Compound & Case & Theory & Remark & Thermodynamic charge transition level ε(0/-1) relative to the valence band maximum of monolayer WSe$_2$ [eV] \\
\hline
Se vacancy with added 2 F near the interface of amorphous Al2O3 on monolayer WSe2 & located in the single layer of WSe$_2$, 1.6 Å off interface #1 & TASK & one site in one model; includes a wider rearrangement of the stack; the same calculation in HSE06 missed its lab check & 0.98 \\
interstitial H near the interface of amorphous HfO2 on monolayer WSe2 & 0.3 Å into the monolayer WSe2 from interface 2, bonded to 1 O at charge +1, bonded to 1 Se at charge -1 & r2SCAN+rVV10 & one site in one model; a metastable level in HSE06; the same calculation in HSE06 missed its lab check & 1.04 \\